First-principles data

* 4H-SiC [P63mc], O on C's site, 4H polytype, hexagonal (h) C site, neutral, O relaxed off the site, 1e20 defects/cm³, averaged over directions: HSE06 (partly with r2SCAN force constants) + T-matrix and Boltzmann transport (remark: the same calculation in r2SCAN missed its lab check; from a small supercell, whose images affect the defect strongly) reduction of the lattice thermal conductivity at 300 K 66 %, added thermal resistivity at 300 K 4.1 m K/kW